Crystal  System  Theory  Remark  Result
H-terminated Si(001)-(2×1) except at the reaction site  reaction GeCl4(g) → GeCl3* + Cl* (dissociative adsorption) at the two atoms of one dimer (bare Si and bare Si), 2.36 nm² surface cell  HSE06-D3(BJ)//r²SCAN+rVV10  r2SCAN+rVV10 missed its lab check on barriers  Ea (relative to the adsorbed state) 0.19 eV; apparent activation energy (TS relative to the separated reactants) -0.40 eV; reverse reaction barrier 3.13 eV; ΔE‡_overall, largest rise from any state to a subsequent one 0.19 eV
amorphous SiO2 with 4.1 OH per nm²  etch step (*O)2SiF2 + HF(g) + iPrOH(g) → (*O)SiF3 + *OH + CH3(CH(CH3)(OH))(g) (HF breaking the Si-O back bond, with iPrOH as the proton's relay; once the site has reacted with 1 HF), at the Si that starts bonded to F at 1.57, F at 1.58, O at 1.60 and O at 1.61 Å, whose 1.61 Å bond breaks, 1.45 nm² cell  r²SCAN+rVV10  this method missed its lab check on barriers; one patch of a glass that a learned potential made; one site of one small amorphous model; the surface is metastable, as it has a lower form  forward barrier from the adsorbed state 0.44 eV; E(TS) − E(separated reactants) -1.15 eV; activation energy of the reverse reaction starting from the adsorbed products 0.22 eV; effective activation energy Ea,eff (largest rise from any state to any subsequent state, desorption included) 0.93 eV
Si0.5Ge0.5(100)-2×1 surface with one hydrogen atom bonded to each end of every dimer  reaction Ge-H* + SiHCl3 → Ge-Cl* + SiH2Cl2, 1.22 nm² supercell  ωB97M-V//r²SCAN+rVV10  r2SCAN+rVV10 missed its lab check on barriers; one random arrangement of the alloy  activation energy Ea referenced to the adsorbed state 1.57 eV; apparent barrier (transition state vs. separated reactants) 1.17 eV
bare Si0.25Ge0.75(001)-2×1 surface, epitaxially strained to silicon (−3.0%)  reaction PH3(g) → PH2* + H* (dissociative adsorption) at the two atoms of one dimer (bare Si and bare Si), 2.36 nm² surface cell  HSE06-D3(BJ)//r²SCAN+rVV10  r2SCAN+rVV10 missed its lab check on barriers; one random arrangement of the alloy  Ea (relative to the adsorbed state) 0.81 eV; apparent activation energy (TS relative to the separated reactants) -0.53 eV; reverse reaction barrier 1.81 eV
otherwise adsorbate-free GaN(10-10) surface  reaction CH3* + H* → CH2* + H2(g) (elimination from an adsorbed fragment; the group's H leaves with the other site's H) at two bonded surface atoms (Ga-CH3 and N-H), 1.32 nm² surface cell  r²SCAN+rVV10  not checked against measurements  E_act 4.55 eV
Ge(100)-(2×1):H, one H per surface dimer atom  reaction Ge-H* + Hf(NMe2)4 → Ge-Hf(NMe2)3* + HNMe2 (ligand exchange on a hydrogen-ended surface), 1.28 nm² surface cell  r²SCAN+rVV10  not checked against measurements  Ea (relative to the adsorbed state) 0.27 eV; apparent activation energy (TS relative to the separated reactants) -0.42 eV; reverse reaction barrier relative to the adsorbed product state 0.47 eV; Ea,overall incl. desorption (largest energy increase from any state to a later one) 0.40 eV
hydroxylated beta-Ga2O3 (010) surface with 5.8 terminal and 5.8 bridging OH groups per square nanometre  reaction O-GaEt2* + H2O → O-GaEt(OH)* + C2H6 (co-reactant's ligand exchange; following O-H* + GaEt3 → O-GaEt2* + C2H6; the grafted Ga is bonded to one O and one OH of the surface), 1.37 nm² surface cell  rev-vdW-DF2//r²SCAN+rVV10  r2SCAN+rVV10 missed its lab check on barriers; a higher saddle may lie on the way; a lower path may exist; the barrier may be largely the molecule's release from another site  Ea (relative to the adsorbed state) 1.35 eV; apparent activation energy (TS relative to the separated reactants) 0.63 eV; reverse reaction barrier relative to the adsorbed product state 1.85 eV
β-Si3N4(0001) (surface groups per nm²: 6.0 Si-H, 6.0 NH)  reaction N-H* + HfCl4 → N-HfCl3* + HCl, 1.50 nm² supercell  rev-vdW-DF2//r²SCAN+rVV10  r2SCAN+rVV10 missed its lab check on barriers; a lower path may exist  activation energy Ea referenced to the adsorbed state 2.12 eV; apparent barrier (transition state vs. separated reactants) 1.55 eV